When Zr2GeSiO8 (C2/m) is calculated with mBJ, the direction-averaged hole mass mh (harmonic mean) is 2.080 m_e.

When ordered AlAs0.2Sb0.8 (#44) is calculated with DFT (PBEsol), the direction-averaged hole mass mh (harmonic mean) is 0.300 m_e.

When NaAgTa2O6 (#146) is calculated with PBE+U (remark: doubtful), the direction-averaged hole mass mh (harmonic mean) is 2.007 m_e.

When Na4Br3Cl (Pm-3m) (at 2 GPa) is calculated with DFT (PBEsol), the direction-averaged hole mass mh (harmonic mean) is 0.936 m_e.

We ran PBE+D3(BJ) on K2CdH2Br2 (P4/mmm) and found that its direction-averaged hole mass mh (harmonic mean) is 0.483 m_e.

When Cd3Mg4O7 (#44) (-1% uniaxial strain along [010]) is calculated with DFT (r2SCAN), the direction-averaged hole mass mh (harmonic mean) is 1.484 m_e, the strain energy Es is 0.470 meV/atom and the uniaxial stress (+ tensile, − compressive) is -1.029 GPa.

We ran DFT (PBEsol) on Cd2HgF6 (P-3m1) (+1.5% biaxial strain in the (0001) plane) (remark: doubtful) and found that its direction-averaged hole mass mh (harmonic mean) is 2.903 m_e.

When tetragonal lead titanate (#99) is calculated with DFT (PBEsol), the direction-averaged hole mass mh (harmonic mean) is 0.469 m_e.